r2SCAN predicts that the (10-10) surface of trigonal Al2Cu (P-3m1) (7.4 Å thin film) (remark: doubtful) has a work function of 4.2 eV.
PBEsol predicts that the (11-20) surface of rhombohedral Ti2CoCuSb2 (R3m) (6.3 Å thin film) has a ⟨d_NN⟩ of 2.478 Å, a film thickness t from the outermost nuclear positions of 4.538 Å and a minimum distance between any two atoms of 2.350 Å.
MACE-MPA-0 (machine-learned potential) gives triclinic HfZr3O4S2Te2 (P1) a volume of 17 Å³/atom.
PBE+D3(BJ) gives a nanosheet of monoclinic InBr3 (C2/m) (2 monolayers) an energy of cleavage of 0.2 J/m2.
PBEsol predicts that triclinic PdPt3Al3Ge (P1) has a near-Fermi-level density of states (DOS, window half-width ≈ 0.4 eV) of 0.235 states/eV per atom and an energy relative to the composition-weighted average of Pd4Al3Ge and Pt4Al3Ge in their R3 forms of -11.06 meV/atom.
r2SCAN gives monoclinic ZrAl3 (C2/m) an a-axis lattice constant of 5.655 Å, a lattice parameter b of 5.656 Å and a c-axis length of 9.072 Å.
r2SCAN gives the (100) surface of anti-rutile Ti2N (19.8 Å thin film) a near-Fermi-level density of states (DOS, window half-width ≈ 0.2 eV) of 0.631 states/eV per atom.
PBE+D3(BJ) predicts that a nanosheet of BeSiCS (remark: doubtful) has an electron affinity χ of 4.1 eV.
r2SCAN gives a neutral Ga vacancy (5-fold site) in LaCuGa3 (I4mm) (25-atom cell) a near-Fermi-level density of states (DOS, window half-width ≈ 0.4 eV) of 0.371 states/eV per atom.
PBE predicts that CrTaO4 (I41md) has a net magnetic moment μ of 0.5 μ_B/atom.
PET-MAD-S 1.6 (machine-learned potential) gives triclinic In6AlGaP8 (P1) a longitudinal wave velocity of the polycrystalline aggregate of 5.067 km s⁻¹, a polycrystalline shear wave velocity of 2.781 km s⁻¹ and a Debye temperature from elastic wave velocities of 318.6 K.
PBEsol gives the (110) surface of Si2CGe (Pmn21) (9.2 Å film) a near-Fermi-level density of states (DOS, window half-width ≈ 0.2 eV) of 0.234 states/eV per atom.